compound & space group & functional & energy of formation [eV per atom] \\
\hline
Pt₃Ru & Pm-3m, No. 221 & GGA-PBEsol & 0.1 \\